Simulation summary

At the transition-state theory on r2SCAN+rVV10 level, the reaction [C2H4S2]H* + Hf(NMe2)4 → [C2H4S2]Hf(NMe2)3* + HNMe2 (Hf(NMe2)4 = tetrakis(dimethylamido)hafnium) at a full inhibitor layer of 1,2-ethanedithiol (bound by ethanedithiol + OH* → C2H5S2* + H2O; 3.3 per nm²), less one molecule per cell, on OH-terminated amorphous HfO2 (6.7 OH nm⁻²) (in-plane cell area 1.19 nm², pressure of the gas 10 Pa) (remark: not checked against measurements; one patch of a glass that a learned potential made; with estimated vibrations) shows a log10 of the net rate per site in s⁻¹, ignoring competing reactions (150 °C) of -0.8, a log10 of the net rate per site in s⁻¹, ignoring competing reactions (250 °C) of -2.1 and a log10 of the net rate per site in s⁻¹, ignoring competing reactions (350 °C) of -3.0.